r2SCAN + T-matrix and Boltzmann transport predicts that the Pt_Si defect in 3C-silicon carbide in F-43m, #216 (defect charge +2, concentration 1e20 cm⁻³, carrier-phonon scattering not included) (remark: this method missed its lab check on dopants that give free carriers; the defect's scattering is probably a little low) has a κ_L (300 K, boundary MFP 20 nm) of 30.0 W/(m K), a κ_L (300 K, boundary MFP 100 nm) of 65.5 W/(m K) and a κ_L (300 K, boundary MFP 1000 nm) of 101 W/(m K).